Calculated properties

When a neutral Mg vacancy in MgScPdNi in F-43m (32-atom cell) is calculated with DFT-PBEsol, the density of states within about 0.4 eV of the Fermi level is 0.615 states/eV per atom.

When a neutral Te interstitial in BaMo6Te8 in R-3 (30-atom cell) is calculated with DFT-r2SCAN (remark: doubtful: the average over energy may be far from the value at the Fermi level itself, and can even change the other way), the density of states within about 0.4 eV of the Fermi level is 0.305 states/eV per atom.